{"compound": "Hg3In2Te4", "space_group": "C2/c", "method": "r2SCAN+rVV10", "energy of formation [eV/atom]": -0.21}
{"compound": "ZnCr2O2Cl4", "space_group": "Cm, No. 8", "method": "r2SCAN", "energy of formation [eV/atom]": -1.80}
{"compound": "Cs2TlCuF6", "space_group": "Cmmm, No. 65", "method": "r2SCAN+rVV10", "energy of formation [eV/atom]": -2.45}
{"compound": "Cr2NiSi6", "space_group": "C222, No. 21", "method": "PBE", "energy of formation [eV/atom]": -0.16}
{"compound": "Pb2TiTcO6", "space_group": "R-3, No. 148", "method": "r2SCAN", "energy of formation [eV/atom]": -2.01}
{"compound": "UCuPO", "space_group": "P4/nmm, No. 129", "method": "r2SCAN", "energy of formation [eV/atom]": -1.86}
{"compound": "MgPdF6", "space_group": "R-3", "method": "r2SCAN+rVV10", "energy of formation [eV/atom]": -2.39}
{"compound": "CsTaSe3", "space_group": "P63/mmc, No. 194", "method": "r2SCAN", "energy of formation [eV/atom]": -1.16}